Computed values

When ordered CdSe0.5Te0.5 (R3m, rhombohedral) is calculated with DFT-PBE, the calculated electronic band gap is 0.26 eV.